crystal, space group, system, functional, result
SnHg3Se3Te, P4mm, -, rev-vdW-DF2, E_f -0.16 eV/atom
PbSiN2, P3m1, +1% biaxial strain in the (0001) plane, LDA, mh* (harmonic average over directions) 0.457 m_e
NaAuF4, I4/mcm, "+2% biaxial strain in the (110) plane, other dimensions held", PBE, average distance from each atom to its closest neighbor 2.064 Å; shortest bond length from Na to its first coordination sphere 2.550 Å; longest Na–neighbour distance in the first coordination sphere 2.571 Å
LiCuNiO2, Pnma, -, PBE+U, E_f -1.04 eV/atom